Simulation summary

[r²SCAN+rVV10] Fe₂Ga (I4/mcm): ΔH_f = 0.11 eV atom⁻¹